Simulation summary

formula, space group, case, theory, remark, result
Hg2Pd3O8, R-3m, temperature: 300, "Boltzmann equation in PET-MAD, on a structure that the potential relaxed and DFT didn't", -, "MLIP-BTE fraction of phonon thermal conductivity arising from intermode tunneling at 300 K 5 %; relative weight of the four-phonon channel in the scattering of phonons that carry heat, from MLIP-based Boltzmann transport at 300 K 7 %; MLIP-BTE mean free path Λ50 at 50% thermal conductivity accumulation at 300 K 19.8 nm"
LiCu2VSe4, P-42m, -, r²SCAN, -, magnetization M 0.00 μ_B/atom
Cd2Os(CN)6, P-31m, -, r2SCAN+rVV10, -, theoretical density 4.15 g/cm3; energy relative to competing phases 140 meV/atom; crystal binding energy relative to isolated atoms 5.65 eV per atom
YB6, Pm-3m, -, r²SCAN, -, calculated band gap 0.00 eV
ThCoP, P-6m2, -, r²SCAN, -, "width of the hyperbolic energy window 0.00 eV; C*ab 6; L* 69; a* value 5; b* color value (+ yellow, − blue) -3; plasma energy (minimum over polarisation directions) 2.82 eV"
Ca4IrN3, P21/m, -, r²SCAN, -, volume per atom 18.1 Å3/atom
Ba2HfSe4, I4/mmm, -, r²SCAN, -, volume per atom 31.3 Å3/atom
SrS3, P4bm, -, r²SCAN, -, calculated band gap 1.69 eV
LaOBr, P4/nmm, -, r2SCAN+D4, without LO-TO splitting, highest phonon wavenumber at q = 0 (without LO–TO splitting) 453 cm-1
TlGeBr2Cl, Cm, -, r2SCAN+rVV10, -, E_f -0.82 eV per atom
Cs2PdCl5, P4/mmm, -, r2SCAN+rVV10, -, magnetization M 0.00 μ_B/atom
Mg8PdHg, P4/mmm, -, r²SCAN, -, "width of the hyperbolic energy window 0.00 eV; C*ab 1; L* 94; a* value -1; b* color value (+ yellow, − blue) 0.00; plasma energy (minimum over polarisation directions) 5.98 eV"